First-principles data

Q: What does PBEsol give for a (001) thin film of Rh (about 9 Å thick)?
A: The DOS within ~0.2 eV of EF is 1.523 states/eV per atom.

Task: estimate the r²SCAN result for the (101) surface of Y5Au4Al [P4/mmm] (7.0 Å film).
Answer: DOS within ~0.2 eV of EF 0.588 states/eV per atom

Task: estimate the optB88-vdW result for trigonal C1 Ta1 Ti1 [P3m1, #156].
Answer: DOS within ~0.2 eV of EF 0.970 states/eV per atom and ⟨vF⟩ 2.692 10⁵ m/s

Task: estimate the HSE06 result for a (001) slab of monoclinic Mo3 V8 [C2/m, #12] (11.3 Å film).
Answer: DOS within ~0.2 eV of EF 0.779 states/eV per atom

Task: estimate the rev-vdW-DF2 result for a (010) slab of monoclinic Au1 Sb1 Sn3 [P2_1/c, #14] (8.9 Å film).
Answer: DOS within ~0.2 eV of EF 0.429 states/eV per atom

Q: What does LDA give for a (11-20) slab of trigonal Au2 Mg1 Y1 Zn2 [P-3m1, #164] (6.7 Å film)?
A: The DOS within ~0.2 eV of EF is 0.653 states/eV per atom.

Task: estimate the r²SCAN result for a (100) slab of tetragonal Ni1 Pt2 Zn1 [I4/mmm, #139] (7.8 Å film).
Answer: DOS within ~0.2 eV of EF 0.615 states/eV per atom, spin polarization near the Fermi level -42.89 % and highest spin moment of any atom 1.129 Bohr magnetons

Task: estimate the r²SCAN result for a (11-20) thin film of Ni1 Sn1 (about 14 Å thick, with Ge for the outermost Sn).
Answer: DOS within ~0.2 eV of EF 0.551 states/eV per atom

Q: What does r2SCAN+SOC give for tetragonal Ca1 Pb1 [P4/mmm, #123]?
A: The DOS within ~0.2 eV of EF is 0.320 states/eV per atom.

Q: What does OFR2 give for Cr4N [Fdd2]?
A: The DOS within ~0.2 eV of EF is 1.038 states/eV per atom.

Q: What does r²SCAN give for a (11-20) slab of trigonal Al1 Co1 Rh1 Ru1 [P3m1, #156] (5.4 Å film)?
A: The DOS within ~0.2 eV of EF is 0.671 states/eV per atom, the spin polarization near the Fermi level is -19.36 % and the highest spin moment of any atom is 2.231 Bohr magnetons.

Task: estimate the HSE06 result for a (100) slab of tetragonal Ca1 P1 Pd2 Si1 [I4mm, #107] (8.2 Å film).
Answer: DOS within ~0.2 eV of EF 0.408 states/eV per atom

Q: What does r²SCAN give for a (10-10) slab of trigonal Au1 Cu1 Sn2 [P-3m1, #164] (3.7 Å film)?
A: The DOS within ~0.2 eV of EF is 0.612 states/eV per atom.

Q: What does PBEsol give for the (001) surface of Nb2WMo8 [C2/m] (13.6 Å film)?
A: The DOS within ~0.2 eV of EF is 0.821 states/eV per atom.

Task: estimate the LDA result for the (11-20) surface of CuGePSe [R3m] (5.8 Å film).
Answer: DOS within ~0.2 eV of EF 0.486 states/eV per atom

Q: What does PBEsol give for a (100) slab of tetragonal Al2 Eu1 Ga2 [I4/mmm, #139] (4.2 Å film) (remark: doubtful)?
A: The DOS within ~0.2 eV of EF is 1.214 states/eV per atom.

Task: estimate the SOGGA result for a (100) slab of orthorhombic Co1 La3 [Pnma, #62] (6.9 Å film).
Answer: DOS within ~0.2 eV of EF 1.110 states/eV per atom

Task: estimate the HSE06 result for orthorhombic Ag1 Al2 Mg1 Sr1 [Imm2, #44].
Answer: DOS within ~0.2 eV of EF 0.417 states/eV per atom

Task: estimate the r²SCAN result for a (100) slab of tetragonal Co2 Hf2 In1 [P4/mbm, #127] (10.6 Å film).
Answer: DOS within ~0.2 eV of EF 0.638 states/eV per atom

Task: estimate the r²SCAN result for a (100) slab of tetragonal Ag1 Mg1 Sr6 [I4/mmm, #139] (5.7 Å film) (remark: doubtful).
Answer: DOS within ~0.2 eV of EF 1.178 states/eV per atom

Q: What does HSE06 give for the (0001) surface of Pt2Au [P-3m1] (13.9 Å film)?
A: The DOS within ~0.2 eV of EF is 0.717 states/eV per atom.

Q: What does r2SCAN+D4 give for monoclinic Ag1 Cu1 S6 [C2/m, #12]?
A: The DOS within ~0.2 eV of EF is 0.328 states/eV per atom.

Q: What does r2SCAN+SOC give for the (11-20) surface of Y3N2 [R-3m] (3.5 Å film)?
A: The DOS within ~0.2 eV of EF is 0.869 states/eV per atom.

Task: estimate the PBEsol result for tetragonal In1 Zn1 Zr2 [I4/mmm, #139].
Answer: DOS within ~0.2 eV of EF 0.751 states/eV per atom, ⟨vF⟩ 4.367 10⁵ m/s, polycrystalline shear modulus in the Voigt-Reuss-Hill approximation 44.30 GPa, modulus of elasticity (Hill average) 116.8 GPa, elastic stiffness coefficient c11 151.9 GPa and elastic stiffness coefficient c12 76.88 GPa

Q: What does PBEsol give for a (10-10) thin film of Al1 Mg1 Y1 (about 9 Å thick, with Lu for the outermost Y)?
A: The DOS within ~0.2 eV of EF is 1.096 states/eV per atom.

Q: What does HSE06 give for Pt3Ag5 [P4/mmm]?
A: The DOS within ~0.2 eV of EF is 0.521 states/eV per atom.

Q: What does r2SCAN+SOC give for a (10-10) slab of trigonal C1 N2 Nb6 [P-31m, #162] (18.4 Å film)?
A: The DOS within ~0.2 eV of EF is 0.529 states/eV per atom.

Q: What does HSE06 give for tetragonal Ag5 Cu1 [P4/mmm, #123]?
A: The DOS within ~0.2 eV of EF is 0.239 states/eV per atom.

Q: What does HISS+SOC give for a (110) slab of tetragonal Au1 Zr3 [P4/mmm, #123] (11.3 Å film)?
A: The DOS within ~0.2 eV of EF is 0.804 states/eV per atom.

Q: What does rev-vdW-DF2 give for a (11-20) slab of hexagonal Ge1 Mo1 Ru1 [P-6m2, #187] (8.4 Å film)?
A: The DOS within ~0.2 eV of EF is 0.850 states/eV per atom.

Task: estimate the r²SCAN result for a (100) slab of tetragonal Ce1 Co1 Ge3 [I4mm, #107] (4.3 Å film).
Answer: DOS within ~0.2 eV of EF 1.162 states/eV per atom

Q: What does r²SCAN give for a (010) slab of orthorhombic Cu1 La2 Mg4 Pt1 [Amm2, #38] (8.7 Å film) (remark: doubtful)?
A: The DOS within ~0.2 eV of EF is 0.644 states/eV per atom.